{"compound": "6-atom In nanocluster on adsorbate-free beta-Si3N4(0001)", "system": "no chemical reaction with the support", "method": "HSE06+D3(BJ)//r²SCAN+rVV10", "remark": "the same calculation in r2SCAN+rVV10 missed its lab check; the surface is metastable, as it has a lower form", "energy of the heaped or upright form less the flat-lying form [eV]": 1.27}